Computed values

bare Ge(100), with buckled dimers (p(2×2)), intact adsorbed acetone, coverage 0.78 per nm² / r²SCAN on r²SCAN+rVV10 geometries / shift of the vacuum level by the adsorbate (relative to the adsorbate-free surface) -0.12 eV
pristine AlN (10-10) facet, adsorbed product of the step Si2Cl6 → SiCl3* + SiCl3* (SiCl3 = trichlorosilyl), coverage 1.08 per nm² / r²SCAN on r²SCAN+rVV10 geometries (remark: the product may have lower forms) / shift of the vacuum level by the adsorbate (relative to the adsorbate-free surface) 0.42 eV